Computed values

With r2SCAN+rVV10, we obtain for W_5 on O-terminated TiN(111), O filling every site of the next N layer (energetically preferred flat adsorption geometry) (remark: an idealized termination) a shortest W-W distance in the cluster of 2.30 Å, a d_min to surface O of 1.92 Å, a Σq_Bader over the cluster atoms of 2.60 e, a cluster-projected net spin moment, Hirshfeld scheme of 0.0 μB and a cluster/support interaction energy with the isolated cluster kept at its adsorbed geometry (positive for attraction) of 8.74 eV.
With r2SCAN+rVV10, we obtain for W_2 cluster on low-cristobalite SiO₂(101) with 4.9 single silanol groups per square nanometre (lowest-energy 3D or upright configuration) a shortest W-W distance in the cluster of 2.11 Å, a d_min to surface H of 2.36 Å, a Σq_Bader over the cluster atoms of 0.21 e, a cluster-projected net spin moment, Hirshfeld scheme of 0.3 μB and a cluster/support interaction energy with the isolated cluster kept at its adsorbed geometry (positive for attraction) of 1.30 eV.